triclinic Cu₅Li₂O₁₄Si₄ (P-1)
functional: HSE06
largest sphere-integrated Cu moment magnitude: 0.77 μB

monoclinic GeMn₃Na₃O₈ (C2/m)
functional: HSE06
largest sphere-integrated Mn moment magnitude: 3.35 μB

rhombohedral CuFe₄O₈Zn (R3m)
functional: HSE06
largest sphere-integrated Fe moment magnitude: 4.01 μB
largest sphere-integrated Cu moment magnitude: 0.77 μB
largest sphere-integrated O moment magnitude: 0.32 μB

monoclinic AuNiTe₄ (P2/m)
functional: HSE06
largest sphere-integrated Ni moment magnitude: 1.04 μB